Simulation summary

Compound, Symmetry, System, Functional, Density of states within about 0.4 eV of the Fermi level [states/eV per atom]
N₂WZr, "P-6m2, no. 187", "neutral tungsten self-interstitial, 32-atom cell", GGA-PBEsol, 0.411